ZrTiMo(110) surface [#107], slab: large
functional: BEEF-vdW, on RPBE's structures
H adsorption energy (BEEF-vdW): -0.93 eV

kingstonite (Rh3S4) [C2/m], (001) surface, slab: large
functional: BEEF-vdW, on RPBE's structures
H adsorption energy (BEEF-vdW): 0.04 eV

HfTiCN(10-14) surface [#160]
functional: BEEF-vdW, on RPBE's structures
H adsorption energy (BEEF-vdW): 0.10 eV
OH adsorption energy (BEEF-vdW): -1.12 eV
hydrogen adsorption energy minus OH adsorption energy calculated with the BEEF-vdW functional: 1.22 eV

B20 CoSi(100) surface
functional: BEEF-vdW, on RPBE's structures
H adsorption energy (BEEF-vdW): -0.04 eV
CO adsorption energy (BEEF-vdW): -1.77 eV
hydrogen adsorption energy minus CO adsorption energy calculated with the BEEF-vdW functional: 1.73 eV

Zr5CuSb3 [P63/mcm], (10-10) surface
functional: BEEF-vdW, on RPBE's structures
H adsorption energy (BEEF-vdW): -0.97 eV

PdTl2(110) surface [#140], slab: large
functional: BEEF-vdW, on RPBE's structures
remark: relaxed again to a volume 8% larger than its try's
H adsorption energy (BEEF-vdW): -0.04 eV
S adsorption energy (BEEF-vdW): -0.871 eV
E_ads(H) − E_ads(S) (BEEF-vdW): 0.83 eV

CeSi2(112) surface [#141]
functional: BEEF-vdW, on RPBE's structures
H adsorption energy (BEEF-vdW): -0.05 eV
CO adsorption energy (BEEF-vdW): -0.59 eV
hydrogen adsorption energy minus CO adsorption energy calculated with the BEEF-vdW functional: 0.54 eV

FeBeB [Pnma], (101) surface, slab: large
functional: BEEF-vdW, on RPBE's structures
H adsorption energy (BEEF-vdW): -0.78 eV

Nb3Se4(10-10) surface [#176], slab: large
functional: BEEF-vdW, on RPBE's structures
H adsorption energy (BEEF-vdW): -0.82 eV
Cl adsorption energy (BEEF-vdW): -2.80 eV
E_ads(H) − E_ads(Cl) (BEEF-vdW): 1.99 eV

Sc3Fe4Ge4(001) surface [#71]
functional: BEEF-vdW, on RPBE's structures
H adsorption energy (BEEF-vdW): -0.79 eV
N adsorption energy (BEEF-vdW): -1.51 eV
E_ads(H) − E_ads(N) (BEEF-vdW): 0.72 eV

CrB-type NbB(010) surface [#63]
functional: BEEF-vdW, on RPBE's structures
H adsorption energy (BEEF-vdW): -0.82 eV
CO adsorption energy (BEEF-vdW): -3.15 eV
hydrogen adsorption energy minus CO adsorption energy calculated with the BEEF-vdW functional: 2.33 eV

Lu2NiAg(001) surface [#123]
functional: BEEF-vdW, on RPBE's structures
H adsorption energy (BEEF-vdW): -0.45 eV
S adsorption energy (BEEF-vdW): -3.54 eV
E_ads(H) − E_ads(S) (BEEF-vdW): 3.09 eV

Fe4CoAl5 [P4/mmm], (105) surface
functional: BEEF-vdW, on RPBE's structures
H adsorption energy (BEEF-vdW): -0.56 eV
S adsorption energy (BEEF-vdW): -2.34 eV
E_ads(H) − E_ads(S) (BEEF-vdW): 1.78 eV

triclinic CuWO4(001) surface
functional: BEEF-vdW, on RPBE's structures
remark: relaxed again to a c axis 14% longer than its try's
H adsorption energy (BEEF-vdW): -1.31 eV
Cl adsorption energy (BEEF-vdW): 0.86 eV
E_ads(H) − E_ads(Cl) (BEEF-vdW): -2.17 eV

ZrTiC(110) surface [#74], slab: large
functional: BEEF-vdW, on RPBE's structures
H adsorption energy (BEEF-vdW): -0.96 eV

IrCu2 [C2/m], (11-2) surface
functional: BEEF-vdW, on RPBE's structures
H adsorption energy (BEEF-vdW): -0.37 eV
CO adsorption energy (BEEF-vdW): -1.97 eV
hydrogen adsorption energy minus CO adsorption energy calculated with the BEEF-vdW functional: 1.60 eV

MoPt3 [Pm-3m], (111) surface
functional: BEEF-vdW, on RPBE's structures
H adsorption energy (BEEF-vdW): -0.15 eV
O adsorption energy (BEEF-vdW): -1.19 eV
E_ads(H) − E_ads(O) (BEEF-vdW): 1.04 eV

Nb3AlC2 [P63/mmc], (10-10) surface
functional: BEEF-vdW, on RPBE's structures
H adsorption energy (BEEF-vdW): -0.51 eV
OH adsorption energy (BEEF-vdW): -1.18 eV
hydrogen adsorption energy minus OH adsorption energy calculated with the BEEF-vdW functional: 0.67 eV

Li2Ag4In3(100) surface [#12]
functional: BEEF-vdW, on RPBE's structures
remark: relaxed again to a volume 8% larger than its try's
H adsorption energy (BEEF-vdW): 0.42 eV
Cl adsorption energy (BEEF-vdW): -1.38 eV
E_ads(H) − E_ads(Cl) (BEEF-vdW): 1.80 eV

Ni5RhIn3Pb3(100) surface [#25]
functional: BEEF-vdW, on RPBE's structures
H adsorption energy (BEEF-vdW): -0.48 eV

Chevrel-phase Mo3S4(10-11) surface
functional: BEEF-vdW, on RPBE's structures
H adsorption energy (BEEF-vdW): 0.18 eV
CO adsorption energy (BEEF-vdW): -1.20 eV
hydrogen adsorption energy minus CO adsorption energy calculated with the BEEF-vdW functional: 1.38 eV

Pd5Bi2(20-1) surface [#12], slab: large
functional: BEEF-vdW, on RPBE's structures
H adsorption energy (BEEF-vdW): -0.23 eV
O adsorption energy (BEEF-vdW): 1.72 eV
E_ads(H) − E_ads(O) (BEEF-vdW): -1.94 eV

Zr5Si2Bi2(100) surface [#64]
functional: BEEF-vdW, on RPBE's structures
H adsorption energy (BEEF-vdW): -0.58 eV

Pd3Ge4(10-11) surface [#166], slab: large
functional: BEEF-vdW, on RPBE's structures
H adsorption energy (BEEF-vdW): -0.10 eV
CO adsorption energy (BEEF-vdW): -0.411 eV
hydrogen adsorption energy minus CO adsorption energy calculated with the BEEF-vdW functional: 0.31 eV

Cu2GeS3(010) surface [#44]
functional: BEEF-vdW, on RPBE's structures
H adsorption energy (BEEF-vdW): 0.18 eV

Nb3Al2N(221) surface [#213]
functional: BEEF-vdW, on RPBE's structures
H adsorption energy (BEEF-vdW): -1.29 eV

TmZnAlGe2(10-11) surface [#156], slab: large
functional: BEEF-vdW, on RPBE's structures
H adsorption energy (BEEF-vdW): -0.047 eV
CO adsorption energy (BEEF-vdW): -0.63 eV
hydrogen adsorption energy minus CO adsorption energy calculated with the BEEF-vdW functional: 0.58 eV

ScPtGe [Pnma], (101) surface
functional: BEEF-vdW, on RPBE's structures
H adsorption energy (BEEF-vdW): -0.18 eV
CH3 adsorption energy (BEEF-vdW): 0.59 eV
hydrogen adsorption energy minus CH3 adsorption energy calculated with the BEEF-vdW functional: -0.77 eV

Hf3NiSi3 [C2/m], (20-1) surface, slab: large
functional: BEEF-vdW, on RPBE's structures
H adsorption energy (BEEF-vdW): -0.50 eV

Pt7ZnGe2(001) surface [#139]
functional: BEEF-vdW, on RPBE's structures
H adsorption energy (BEEF-vdW): -0.17 eV
OOH adsorption energy (BEEF-vdW): 3.11 eV
hydrogen adsorption energy minus OOH adsorption energy calculated with the BEEF-vdW functional: -3.28 eV

Nb3Au(211) surface [#223]
functional: BEEF-vdW, on RPBE's structures
H adsorption energy (BEEF-vdW): -0.88 eV

TaGa2(010) surface [#63], slab: large
functional: BEEF-vdW, on RPBE's structures
H adsorption energy (BEEF-vdW): -0.08 eV